{"formula": "Hf2ZrSnO8", "sg": "P-42m", "xc": "mBEEF", "E_f [eV per atom]": -3.24}
{"formula": "MgMn2O8", "sg": "P-3m1", "xc": "PET-OMat-S+D3(BJ) (machine-learned potential)", "atomic volume [Å³ per atom]": 14.1}
{"formula": "ScZrTaO6", "sg": "P42nm", "xc": "hybrid DFT (HSE06)", "computed bandgap [eV]": 4.59}
{"formula": "HgAlInS2Te2", "sg": "C2", "xc": "PET-MAD-S 1.6 (machine-learned potential)", "remark": "without LO-TO splitting", "highest optical phonon frequency at Γ [cm-1]": 436}
{"formula": "C12H8AgN5O3", "sg": "C2", "xc": "HISS", "electron band mass [mₑ]": 2.19}
{"formula": "Mg3BeN2O", "sg": "P4/mmm", "xc": "DFT (PBEsol)", "stiffness matrix element C33 [GPa]": 321.3, "stiffness matrix element C44 [GPa]": 43.45, "Voigt-Reuss-Hill Poisson ratio ν_VRH": 0.267, "vL (polycrystal) [km s⁻¹]": 8.817, "speed of sound (shear waves, polycrystal) [km s⁻¹]": 4.973, "Debye temperature from elastic wave velocities [K]": 758.5}
{"formula": "Ge5Si8C", "sg": "R3m", "case": "-1% biaxial strain in the (0001) plane", "xc": "vdW-DF", "atomic volume [Å³ per atom]": 20.9}
{"formula": "CoPdSe3", "sg": "R3c", "xc": "PET-OMAD-S (machine-learned potential)", "arithmetic mean of the Voigt and Reuss shear moduli [GPa]": 36.38, "Hill Young's modulus EH [GPa]": 98.51, "stiffness matrix element C11 [GPa]": 176.3, "stiffness matrix element C12 [GPa]": 94.50, "stiffness matrix element C13 [GPa]": 94.10, "stiffness matrix element C33 [GPa]": 119.0}
{"formula": "TiMoCN", "sg": "R3m", "xc": "PET-OMAD-S (machine-learned potential)", "E_f [eV per atom]": -0.87}
{"formula": "Co2PtSnGe", "sg": "Amm2", "case": "at a pressure of 6 GPa", "xc": "DFT (PBEsol)", "atomic volume [Å³ per atom]": 15.9}
{"formula": "GeTa2Se4", "sg": "C2/m", "xc": "BLYP", "average DOS within approximately ±0.2 eV of the Fermi level [states/eV per atom]": 0.434}
{"formula": "CSe2", "sg": "P42/mnm", "xc": "PET-OMAD-S+D3(BJ) (machine-learned potential)", "arithmetic mean of the Voigt and Reuss shear moduli [GPa]": 7.92, "Hill Young's modulus EH [GPa]": 19.34, "stiffness matrix element C11 [GPa]": 26.52, "stiffness matrix element C12 [GPa]": 23.85, "stiffness matrix element C13 [GPa]": 0.30, "stiffness matrix element C33 [GPa]": 16.00}